DFT results

PtSeTe (10-10) [P-3m1, trigonal], 13.6 Å thick film by GGA-PBEsol -> mean distance to the nearest neighbour 2.571 Å, distance between the film's outermost nuclei 12.23 Å, shortest distance between two atoms 2.491 Å
RhPd2 (100) [C2/m, monoclinic], 13.5 Å thick film by MACE-MPA-0 (machine-learned potential) -> surface energy 1.7 J/m²